Computed values

Compound, Case, Functional, Remark, q_Bader(Ga) [e], Total Bader charge on the ligands [e], Distance the Ga atom is displaced outwards [Å], d_min(Ga–surface) [Å], "Remaining surface coordination of the Ga atom, ligands excluded"
clean β-Ga2O3(010), "top Ga atom (originally bonded to 3 O) carrying 1 OCH3 (the surface has 1 H on its O atoms), 1.37 nm² cell", r2SCAN+rVV10, "the surface is metastable, as it has a lower form", 1.94, -0.62, 0.33, 1.78, 3
GaF3(01-12) with one added GaF3 unit, "added Ga atom (originally bonded to 6 F) carrying 1 CH3 (the surface has 1 F fewer), 2.01 nm² cell", r2SCAN+rVV10, -, 1.83, -0.25, 0.17, 1.94, 4